Calculated properties

According to r2SCAN+D3(BJ), TaSe2 [#12] has an average DOS within approximately ±0.4 eV of the Fermi level of 0.393 states/eV per atom, an arithmetic mean of the Voigt and Reuss shear moduli of 30.81 GPa, a Young's modulus (Voigt–Reuss–Hill average) of 74.98 GPa and a VRH Poisson's ratio of 0.217.
According to AM05, La2Pt4Al3Si [#115] has an average DOS within approximately ±0.4 eV of the Fermi level of 0.610 states/eV per atom.
According to vdW-DF3-opt1, Ti3Pd4 [#148] has an average DOS within approximately ±0.4 eV of the Fermi level of 1.100 states/eV per atom.
According to PBEsol, a Ta-on-Nb substitution (8-fold site) in Ti2Nb5Mo [#139] (4% Ta substitution) has an average DOS within approximately ±0.4 eV of the Fermi level of 1.445 states/eV per atom.
At the OFR2 level, ZrNb2N3 [#187] shows an average DOS within approximately ±0.4 eV of the Fermi level of 0.308 states/eV per atom.
According to PBEsol, an Al-on-Zn substitution in YRuZn2 [#139] (1-in-16 replacement) has an average DOS within approximately ±0.4 eV of the Fermi level of 0.388 states/eV per atom.
According to PBEsol, a Fe-on-Ni substitution (site 1 of 2) in PtNi2Cu4 [#160] (12.5% Fe substitution) has an average DOS within approximately ±0.4 eV of the Fermi level of 0.731 states/eV per atom and a maximum atom-resolved spin moment of 2.905 μB.
According to r2SCAN+SOC, N substituting for O (4-fold site) in SrPuO4 [R-3m] (1 in 16) (remark: doubtful) has an average DOS within approximately ±0.4 eV of the Fermi level of 0.192 states/eV per atom.
At the HSE06 level, a Ca-on-Mg substitution in MgAg2Zn [#225] (1-in-8 replacement) shows an average DOS within approximately ±0.4 eV of the Fermi level of 0.252 states/eV per atom.
According to r2SCAN+D3(BJ)+SOC, La4Y4Bi3Sb [#107] has an average DOS within approximately ±0.4 eV of the Fermi level of 0.891 states/eV per atom and an enthalpy of mixing ΔH_mix from the P4/nmm end members LaYBi and LaYSb of 0.897 meV/atom.
According to r2SCAN+rVV10, Cd substituting for In in Mg8Ag2In [Imm2] (1 in 4) has an average DOS within approximately ±0.4 eV of the Fermi level of 0.292 states/eV per atom.
At the optB88-vdW level, a neutral Hf vacancy (site 2 of 2) in Hf4InTe8 [R-3m] (26-atom cell) shows an average DOS within approximately ±0.4 eV of the Fermi level of 0.396 states/eV per atom.